Simulation summary

1. LaCu4PO in #63, wavelength: 633, thickness: 10: r²SCAN+rVV10 smallest principal value of ħω_p 0.29 eV, E_p,mid/E_p,max of the three principal plasma energies 0.90, R(633 nm) 47 %, Q_LSP (−ε′/ε″) at 633 nm 0.00, CIE L* 74, red–green coordinate a* 0.00